Calculated properties

Formula & Case & Theory & Remark & Result \\
\hline
AlH2(EtCp) adsorbed on Al/Co-terminated CoAl(110) & - & RPBE//rev-vdW-DF2 & the same calculation in rev-vdW-DF2 missed its lab check; some starts fell apart, so it may be short-lived & surface binding energy of the adsorbate, E$_b$ (negative if bound) -1.93 eV; formation energy w.r.t. Al(s) + CH$_4$(g) + H$_2$(g) 6.72 eV \\
initially bare amorphous InGaZnO4, after replacing 1.7 O per nm² by 2 Cl each & 1.16 nm² cell & rev-vdW-DF2//r2SCAN+rVV10 & one patch of a glass that a learned potential made & change in vacuum level on surface modification, aligned to the potential in the slab interior 0.42 eV \\
methylated amorphous SiO2 (a model of SiOCH), with 2.8 Si-CH3 and 1.4 OH per nm² & reaction O-H* + Hf(NMe2)4 → O-Hf(NMe2)3* + HNMe2 (Hf(NMe2)4 = tetrakis(dimethylamido)hafnium) at a full inhibitor layer of butylphosphonic acid (bound by BuPO3H2 + OH* → PC4H10O3* + H2O; 0.7 per nm²), 1.45 nm² cell, gas at 10 Pa & transition-state theory on r2SCAN+rVV10 & not checked against measurements; from a constrained structure, not a true saddle; one patch of a glass that a learned potential made; the slab may have a lower form; the top may be a constrained point on the way into the layer; with estimated vibrations & log10 of the net rate per site in s⁻¹ at 150 °C, ignoring competing reactions -2.6; log10 of the net rate per site in s⁻¹ at 250 °C, ignoring competing reactions -3.1; log10 of the net rate per site in s⁻¹ at 350 °C, ignoring competing reactions -3.5 \\
monoclinic HfO$_2$ & hafnium-site ruthenium (Ru$_{\mathrm{Hf}}$) & HSE & - & shortest Ru–O bond length, q = -1 1.99 Å; off-centre displacement of the Ru atom at charge -1 0.22 Å; shortest Ru–O bond length, q = -2 2.03 Å; off-centre displacement of the Ru atom at charge -2 0.32 Å; shortest Ru–O bond length, q = -4 2.05 Å; off-centre displacement of the Ru atom at charge -4 0.54 Å \\